A (010) slab of LaSbP2 in Cm, #8 (slab thickness = 7.9 Å) was studied in PBEsol+D3(BJ), where its ionization energy equals 4.46 eV.

The point defect N_i× in intermetallic Y2RhGa6 in P-3, #147 (27-site supercell) was studied in rMS-RPBEl, where its density of states within about 0.4 eV of the Fermi level equals 0.413 states/eV per atom.

Within PET-OMAD-S (machine-learned potential), the yttrium rhodium germanide YRh4Ge2 in P42/mnm, #136 (remark: without LO-TO splitting) is found to have a highest zone-center phonon frequency of 281 cm-1.

Within HSE, the point defect V_Ta× (next to 2 Pd and 12 Ta) in intermetallic Ta3Pd2 in I4/mmm, #139 (supercell size: 25 atoms, chemical potential limit: Pd-rich) (remark: doubtful: it includes the strain energy of another functional's geometry) is found to have a formation energy of 2.94 eV.